When an ordered monolayer of the thiol C11H25NS (R-SH → RS* + ½ H2, R = 11-aminoundecyl) on bare Al(111) surface (4.15 molecules/nm², 2 per cell) is calculated with rev-vdW-DF2, the N_gauche in the tails is 0 per cell, the average number of bonds between adsorbate and surface, Nb is 2 per molecule and the average adsorbate–substrate bond length d(S–Al) is 2.46 Å.

We ran PBEsol (partly with r2SCAN force constants) + T-matrix and Boltzmann transport on a substitutional K impurity (K_Si) in Si (silicon) (1×10²⁰ cm⁻³ neutral defects, each with 1 unpaired electron and potassium relaxed off-center) (remark: the same calculation in r2SCAN missed its lab check; leaves out scattering by the defect's spin or reorientation; from a small supercell, whose images affect the defect strongly; rough, as an atom is too loosely held to be harmonic; rough, as it relaxed to another structure than r2SCAN's; that move may be an artifact of one k-point; sensitive to a small gap between the defect's levels) and found that its mean defect scattering rate of 1 THz phonons is 1.8 ns⁻¹, its mean defect scattering rate of 1.5 THz phonons is 51 ns⁻¹, its mean defect scattering rate of 2 THz phonons is 370 ns⁻¹, its mean defect scattering rate of 3 THz phonons is 170 ns⁻¹, its mean defect scattering rate of 4 THz phonons is 180 ns⁻¹ and its mean defect scattering rate of 6 THz phonons is 180 ns⁻¹.

When the transition state of the gas-phase reaction CoCp(CO)2 + SiF(OSiH3)3 → CoF(CO)2 + Si(OSiH3)3(cyclo[CHCHCHCHCH]) (triplet path, step 1 of 2; second reactant: a molecular model of a fluoride; surface modeled: silica) is calculated with ωB97X-D3(BJ) (remark: another of the model's groups binds in the highest saddle, which may lie too low), the r(Co–C) of the scissile bond is 2.23 Å, the Mayer bond order of the Co–C bond broken in the reaction is 0.76, the r(Si–F) of the scissile bond is 1.69 Å, the Mayer bond order of the Si–F bond broken in the reaction is 0.93, the distance between the Co and F atoms that become bonded in the reaction is 3.04 Å and the Mayer bond order (MBO) of the Co–F bond created during the reaction is 0.03.

When an O atom (bonded to 3 In and 1 Ga at 1.93 to 2.27 Å) in amorphous In-Ga-Zn oxide (In:Ga:Zn = 3:2:1) (defect-free, quenched sample 4) is calculated with DFT-r2SCAN (remark: such values missed their lab check; a learned potential made the glass), the NQCC C_Q for ¹⁷O is 1.31 MHz and the η (EFG) is 0.63.

We ran transition-state theory on RPBE with r2SCAN+rVV10's prefactor on a single tungsten adatom on Cu(100) whose surface layer is a quarter Ga (remark: not checked against measurements; the adatom is metastable, as it's lower once it enters or rearranges the surface; functionals disagree on its spin; the added element's arrangement is assumed) and found that its single-path hopping rate in the most favourable direction at 25 °C is 6.0 s⁻¹, its single-path hopping rate in the most favourable direction at 100 °C is 1300 s⁻¹, its single-path hopping rate in the most favourable direction at 250 °C is 570000 s⁻¹ and its single-path hopping rate in the most favourable direction at 400 °C is 1.7e+07 s⁻¹.

When a N–Si defect pair (N_O–Si_Hf) in zircon-type hafnium silicate (charge -2, spin 1/2, about C1 symmetry, nucleus: Si with 1 N at 1.68 Å and 2 O at 1.77 to 1.79 Å, part of the defect and with the most spin) is calculated with PBEsol on HSE06 geometries (remark: the isotropic part lacks core polarization), the isotropic ²⁹Si hyperfine parameter A_iso is -1978 MHz and the A_dip(²⁹Si) (A∥ = A_iso + 2A_dip) is -53.5 MHz.

We ran HISS on a Ca–vacancy defect pair (Ca_Hf–V_O) in monoclinic hafnium oxide (space group P21/c) (O sublattice position coordinated by 3 Hf atoms, mean separation 2.08 Å, total spin magnetization 1 μB (charge state +1), 0 μB (charge state 0)) (remark: one charge is never the lowest (negative U); such values missed their lab check) and found that its Eem^vert (e⁻ capture, initial q = +1) is 3.93 eV.

When a Sc–vacancy defect pair (Sc_Al–V_N) in AlN (aluminum nitride) (charge -1, spin 1, about Cs symmetry, nucleus: Al with 4 N at 1.86 to 1.93 Å, 3.05 Å from the atom with the most spin) is calculated with DD-PBE0 on HSE06 geometries, the ²⁷Al quadrupolar coupling constant is 3.68 MHz and the site spin magnetisation (Voronoi-cell integration) is 0.048 electrons.